Calculated properties

a regular Si-Si bond with added F near the interface of nitrided SiO2 on Si(001) (z = 1.2 Å into Si, with z = 0 at interface 1) was studied in HISS (remark: one site in one model; the same calculation in HSE06 missed its lab check), where its +1/-1 CTL with respect to the VBM of Si equals 1.15 eV.
a Si dangling bond (backed by three Si) near the interface of HfO2/nitrided SiO2 on Si(001) (1.1 Å into the silicon from its upper (001) interface with SiO2 (interface 1)) was studied in HSE06 (remark: one site in one model; this method failed its lab check), where its +1/0 CTL with respect to the VBM of Si equals 0.40 eV, its depth of the (+1/0) transition level below the Si conduction band edge equals 0.72 eV, its (+1/0) charge transition level above the a-SiO2 VBM equals 4.17 eV, its CTL (+1/0) depth below the a-SiO2 CBM equals 3.31 eV, its (+1/0) charge transition level above the a-HfO2 VBM equals 3.47 eV and its CTL (+1/0) depth below the a-HfO2 CBM equals 2.09 eV.